First-principles data

hexagonal CmCl3 in P63/m, no. 176 / r²SCAN / mean phonon wavenumber (Cm) 80 1/cm / Cl-projected mean phonon frequency 181 1/cm
monoclinic CrGa2InS6 in C2/c, no. 15 / r²SCAN / In-projected mean phonon frequency 117 1/cm / Ga-projected mean phonon frequency 181 1/cm / Cr-projected mean phonon frequency 220 1/cm / S-projected mean phonon frequency 256 1/cm
trigonal Bi2Sr2Se5 in P-3m1, no. 164 / r2SCAN+rVV10 / Sr-projected mean phonon frequency 122 1/cm / Bi-projected mean phonon frequency 71 1/cm / Se-projected mean phonon frequency 122 1/cm
rhombohedral ZrCaN2 in R-3m, no. 166 / r²SCAN / Ca-projected mean phonon frequency 247 1/cm / Zr-projected mean phonon frequency 199 1/cm / N-projected mean phonon frequency 447 1/cm
monoclinic MnGeSe4 in P2/m, no. 10 / r2SCAN+rVV10 / Mn-projected mean phonon frequency 219 1/cm / Ge-projected mean phonon frequency 154 1/cm / Se-projected mean phonon frequency 143 1/cm
PdSe2 in P21/c / r2SCAN+rVV10 / Pd-projected mean phonon frequency 146 1/cm / Se-projected mean phonon frequency 167 1/cm
monoclinic MoMnSr2O6 in P21/c, no. 14 / r2SCAN+U / Sr-projected mean phonon frequency 126 1/cm / Mn-projected mean phonon frequency 199 1/cm / Mo-projected mean phonon frequency 262 1/cm / O-projected mean phonon frequency 388 1/cm
Li5GaO4 in Pbca / r²SCAN / Li-projected mean phonon frequency 441 1/cm / Ga-projected mean phonon frequency 252 1/cm / O-projected mean phonon frequency 421 1/cm